Computed values

Within r2SCAN, InGaSn6 (space group P4/mmm) is found to have an ε2^inter(0.5 eV) of 163, an ε2^inter(0.75 eV) of 62, an ε2^inter(1 eV) of 44, an ε2^inter(1.25 eV) of 33, an ε2^inter(1.5 eV) of 31 and an ε2^inter(2 eV) of 29.